Simulation summary

| formula | symmetry | system | method | remark | substitution energy [eV] |
|---|---|---|---|---|---|
| LiMnSb | P4/nmm | Sn substituting for Sb, 1 in 8 | HSE06 | doubtful: it includes the strain energy of another functional's geometry | 1.8 |
| Y6Sb5Se | #12 | As_Sb center (site 2 of 3), substitution level 1/15 | r2SCAN+SOC | doubtful: it includes the strain energy of another functional's geometry | -0.7 |
| chalcopyrite CdGeP2 | - | Si_P center, substitution level 1/16 | r2SCAN+rVV10 | - | 1.6 |
| NiSi2 | #225 | Mg_Ni center, substitution level 1/16 | SOGGA11 | - | 2.7 |
| NiAl5 | #140 | Sn_Al center (10-fold site), substitution level 1/40 | optB86b-vdW | doubtful: it includes the strain energy of another functional's geometry | 1.1 |
| TbB6 | Pm-3m | La substituting for Tb, 1 in 4 | r2SCAN | doubtful: the cells may be in different spin or electronic states, so their differences needn't come from the stated change | -1.4 |
| hexagonal PdTe | - | Si_Pd center, substitution level 1/16 | SG4 | doubtful: it includes the strain energy of another functional's geometry | 1.3 |
| FeCo2NiB4 | #6 | Ga_B center (site 3 of 4), substitution level 1/16 | PBEsol | - | 2.8 |
| Pb7Se2Te5 | #2 | Bi_Pb center (site 1 of 4), substitution level 1/14 | LDA | doubtful: it includes the strain energy of another functional's geometry | 0.9 |
| BaPtAs2O8 | #12 | Sb_As center, substitution level 1/6 | MACE-MPA-0 (machine-learned potential) | - | 0.6 |
| TiMo3Se4Te4 | #156 | Bi_Se center (site 2 of 4), substitution level 1/12 | r2SCAN+rVV10 | - | 1.8 |
| C54 TiSi2 | #70 | Ca_Ti center, substitution level 1/12 | MACE-MPA-0 (machine-learned potential) | - | 3.0 |
| double perovskite Ba2MgMoO6 | - | Ca_Mg center, substitution level 1/4 | PBEsol | - | 0.0 |
| ordered Zr0.25Ti0.75N | #139 | C_N center (next to 4 Ti and 2 Zr), substitution level 1/16 | LDA | doubtful: it includes the strain energy of another functional's geometry | 2.5 |
| U3Cu4Ge4 | #12 | Ga_Ge center (6-fold site), substitution level 1/12 | PBEsol | - | 0.3 |
| La2PtCu3Al4 | #21 | Hg_Al center (site 2 of 3), substitution level 1/12 | HSE06 | - | 0.5 |
| ordered Sn0.375Ge0.625 | #42 | Si_Ge center (site 2 of 3), substitution level 1/20 | PBEsol | - | 0.2 |
| Sc2CrC2 | #12 | substitutional vanadium impurity at the Cr site, substitution level 1/6 | SevenNet-0 (machine-learned potential) | - | 0.0 |
| Pd2Si | P31m | Ga substituting for Pd (11-fold site), 1 in 18 | MACE-MPA-0 (machine-learned potential) | - | 1.1 |
| InAl2BP4 | Amm2 | Ge substituting for B, 1 in 4 | HSE06 | doubtful: it includes the strain energy of another functional's geometry | -0.7 |
| Ni2AuIn2 | #127 | Pb_In center, substitution level 1/12 | r2SCAN | - | 0.7 |
| Sc5Co2Te | #69 | Bi_Sc center (4-fold site), substitution level 1/20 | HSE06 | - | -0.6 |
| ordered PbS0.875Se0.125 | #65 | P_S center (site 2 of 3), substitution level 1/14 | PBEsol | - | 1.7 |
| ordered Ge2.5Si4.5C | #6 | Sn_Si center (site 4 of 9), substitution level 1/18 | PBEsol | - | 0.9 |